- gaseous Cr(C6H6), name: (benzene)chromium: ωB97M-V//ωB97X-D3(BJ) Cr 4s contribution to the orbital from which the electron is removed in vertical ionisation 92 %, RMS radius of the orbital vacated by vertical ionization 2.0 angstrom